Simulation summary

one Br atom on a free-standing graphene sheet with a double-vacancy defect; r²SCAN+rVV10 (remark: bonds of the sheet break open; the atom probably desorbs more easily than it passes); zero-point correction to the barrier to pass through the sheet from where it lands 0.01 eV